Computed values

With LAK on r2SCAN geometries, we obtain for an O atom (neighbours Ga at 1.87 Å (which has 5 O), In at 2.15 Å (6 O), Ga at 2.17 Å (5 O), In at 2.23 Å (5 O); 2.48 Å from the defect) at interstitial H (charge -1; as H on metal; nearest metals In at 1.8 Å, In at 2.0 Å, Ga at 2.7 Å, Ga at 2.9 Å and Ga at 3.0 Å) in amorphous oxide of In and Ga in the atomic ratio 1:2 (remark: such values missed their lab check; a learned potential made the glass; usually not the lowest form at this charge) a nuclear quadrupole coupling constant C_Q of ¹⁷O of -2.38 MHz and an electric-field-gradient (EFG) asymmetry η of 0.44.

With HSE06 on r2SCAN geometries, we obtain for an O atom (bonded to 3 Zn; 3.95 Å from the defect) at an O vacancy (charge +2; the missing O was bonded to 1 Ga and 2 Zn; nearest metals Zn at 2.4 Å, Ga at 2.4 Å, Zn at 3.0 Å, Zn at 3.2 Å and Zn at 3.5 Å) in amorphous oxide of Ga and Zn in the atomic ratio 1:2 (remark: such values missed their lab check; a learned potential made the glass) a nuclear quadrupole coupling constant C_Q of ¹⁷O of 4.62 MHz.

With HSE06 on r2SCAN geometries, we obtain for an O atom (bonded to 4 In; 2.62 Å from the defect) at interstitial H (charge -1; as H on metal; nearest metals In at 1.9 Å, In at 2.0 Å, In at 2.8 Å, Zn at 3.0 Å and In at 3.2 Å) in amorphous oxide of In and Zn in the atomic ratio 5:1 (remark: such values missed their lab check; a learned potential made the glass; usually not the lowest form at this charge; includes a lasting rearrangement of the glass) a nuclear quadrupole coupling constant C_Q of ¹⁷O of 2.79 MHz.

With DFT (r2SCAN), we obtain for an O atom (bonded to 3 Ga; 2.72 Å from the defect) at an O vacancy (charge 0; the missing O was bonded to 3 Ga; nearest metals Ga at 1.4 Å, Ga at 1.6 Å, Ga at 2.3 Å, Ga at 3.1 Å and Ga at 3.6 Å) in a-Ga2O3 (remark: such values missed their lab check; a learned potential made the glass) a nuclear quadrupole coupling constant C_Q of ¹⁷O of 5.11 MHz and an electric-field-gradient (EFG) asymmetry η of 0.09.

Calculations on an O atom (bonded to 3 Ga; to 3 Ga and 1 Zn without the defect; 2.56 Å from the defect) at an O vacancy holding one H (charge -1; as H on metal; the missing O was bonded to 1 In, 1 Ga and 1 Zn; nearest metals Ga at 1.7 Å, In at 2.0 Å, Zn at 2.2 Å, Ga at 3.2 Å and Ga at 3.7 Å) in amorphous InGaZnO_x (In/Ga/Zn molar ratio 1/4/1) with HSE06 on r2SCAN geometries (remark: such values missed their lab check; a learned potential made the glass; metals trap two of the electrons, and in HSE06 such forms are almost never as stable as charge +1) yield a nuclear quadrupole coupling constant C_Q of ¹⁷O of 4.36 MHz.

With DFT (r2SCAN), we obtain for an O atom (bonded to 1 In and 3 Zn; 3.06 Å from the defect) at an O vacancy holding one H (charge -1; as H on metal; the missing O was bonded to 4 Zn; nearest metals Zn at 1.7 Å, Zn at 1.8 Å, Zn at 2.3 Å, Zn at 3.2 Å and Zn at 3.4 Å) in amorphous In-Zn oxide (In:Zn = 1:2) (remark: such values missed their lab check; a learned potential made the glass; it may ionize in a larger cell; metals trap two of the electrons, and in HSE06 such forms are almost never as stable as charge +1; includes a lasting rearrangement of the glass) a nuclear quadrupole coupling constant C_Q of ¹⁷O of 2.43 MHz and an electric-field-gradient (EFG) asymmetry η of 0.68.

Calculations on an O atom (neighbours Ga at 1.82 Å (which has 4 O), Ga at 1.86 Å (4 O), Zn at 2.05 Å (4 O); 2.8 Å from the defect) at an O vacancy with one H 3.3 Å away (charge -1; as H on metal; the missing O was bonded to 2 Ga and 1 Zn; the metals nearest to the vacant site are In at 1.5 Å, Ga at 1.8 Å, Zn at 2.1 Å, In at 3.2 Å and Ga at 3.3 Å) in amorphous InGaZnO_x (In/Ga/Zn molar ratio 1/2/1) with LAK on r2SCAN geometries (remark: such values missed their lab check; a learned potential made the glass; metals trap two of the electrons, and in HSE06 such forms are almost never as stable as charge +1) yield a nuclear quadrupole coupling constant C_Q of ¹⁷O of 5.70 MHz and an electric-field-gradient (EFG) asymmetry η of 0.22.

With DFT (r2SCAN), we obtain for an O atom (bonded to 2 In, 1 Ga and 1 Zn; 3.01 Å from the defect) at an O vacancy (charge 0; the missing O was bonded to 2 In and 1 Zn; nearest metals In at 2.0 Å, Zn at 2.3 Å, In at 2.6 Å, Zn at 2.6 Å and In at 3.0 Å) in amorphous InGaZnO_x (In/Ga/Zn molar ratio 2/1/3) (remark: such values missed their lab check; a learned potential made the glass; it may ionize in a larger cell) a nuclear quadrupole coupling constant C_Q of ¹⁷O of 2.40 MHz and an electric-field-gradient (EFG) asymmetry η of 0.45.